First-principles data

We ran r2SCAN+U+rVV10 on a neutral manganese monovacancy in Rb₃Mn₂Cl₇ (I4/mmm, No. 139) (Mn-rich) and found that its formation energy is 5.15 eV.
We ran r²SCAN on a neutral germanium monovacancy in In₄GeS₄ (Pa3̄, No. 205) (Ge-rich) and found that its formation energy is 3.00 eV.
We ran r2SCAN+rVV10 on a neutral Mg vacancy in MgZnSe2 (Pmn21) (Mg-rich) and found that its formation energy is 5.44 eV.
When a neutral carbon monovacancy in Mn₇C₃ (Pnma, No. 62) (site 8d at 0.05 0.03 0.86, C-rich) is calculated with r²SCAN, the formation energy is 0.50 eV.
We ran r²SCAN on a neutral Pd vacancy in Pd3Te2 (Cmcm) (site 8f at 0 0.34 0.57, Pd-rich) and found that its formation energy is 0.37 eV.
We ran r²SCAN on a neutral oxygen monovacancy in Ba₂B₁₀O₁₇ (P1̄, No. 2) (site 2i at 0.35 0.4 0.47, O-rich) and found that its formation energy is 5.50 eV.
When a neutral Mn vacancy in L12 MnNi3 (Pm-3m) (Mn-rich) is calculated with r²SCAN, the formation energy is 3.02 eV.
We ran r²SCAN on a neutral magnesium monovacancy in Mg₃₀CdZnO₃₂ (P4/mmm, No. 123) (site 8t at 0.25 0.5 0.25, Mg-rich) and found that its formation energy is 7.36 eV.
When a neutral Si vacancy in CaMgSi (Pnma) (Si-rich) is calculated with r²SCAN, the formation energy is 2.54 eV.
We ran r2SCAN+rVV10 on a neutral tellurium monovacancy in 1T-ZrTe₂ (P3̄m1, No. 164) (Te-rich) and found that its formation energy is 2.79 eV.
We ran r2SCAN+rVV10 on a neutral cesium monovacancy in Cs₂SiP₂ (Ibam, No. 72) (Cs-rich) and found that its formation energy is 1.97 eV.
We ran r²SCAN on a neutral iron monovacancy in FeCr₂Te₄ (C2/m, No. 12) (Fe-rich) and found that its formation energy is -0.63 eV.
We ran r2SCAN+rVV10 on a neutral H vacancy in NaOH (P21/m) (H-rich) (remark: Another defect let the crystal relax to a form that is 4 meV per atom lower, so the crystal is unstable at 0 K, and these numbers are for the undistorted form) and found that its formation energy is 2.59 eV.
We ran r²SCAN on a neutral barium monovacancy in BaSnSi₃O₉ (P6̄c2, No. 188) (Ba-rich) and found that its formation energy is 11.94 eV.
When a neutral scandium monovacancy in Sr₃Sc(BO₃)₃ (R3̄, No. 148) (site 3b at 0 0 0.5, Sc-rich) is calculated with r²SCAN, the formation energy is 13.61 eV.
When a neutral iodine monovacancy in BaHI (P4/nmm, No. 129) (I-rich) is calculated with r2SCAN+rVV10, the formation energy is 3.72 eV.